First-principles data

amorphous-phase InGaZnO4, Zn atom (bonded to 4 O; 3.81 Å from the defect) at an O vacancy holding one H (charge -1; as H on metal; the missing O was bonded to 1 Ga and 2 Zn; nearest metals Ga at 1.8 Å, Zn at 2.1 Å, In at 2.5 Å, Zn at 3.0 Å and Zn at 3.4 Å) by r2SCAN (remark: such values missed their lab check; a learned potential made the glass; metals trap two of the electrons, and in HSE06 such forms are almost never as stable as charge +1; includes a lasting rearrangement of the glass) -> QCC C_Q for Zn-67 -16.3 MHz, electric-field-gradient (EFG) asymmetry η 0.38